Simulation summary

Within DFT (r2SCAN), TiNbRu2 (space group No. 225) is found to have a bulk elastic modulus of 241 GPa.

Within DFT (PBE), MgMnSn2H6 (space group No. 38) is found to have a magnetic moment per atom of 0.2 Bohr magnetons per atom.

InGaO3 (space group No. 12) was studied in hybrid DFT (HSE06), where its computed E_gap equals 3.1 eV. Experimentally, it has a band gap of 3.3 eV (β-Ga2O3 type, approximate).

CaCo2Si4O12 (space group No. 5) was studied in DFT (r2SCAN) (remark: doubtful: differences from other cells or methods may come from unequal k-meshes, smearings or other settings), where its largest on-site spin moment equals 3.031 μ_B.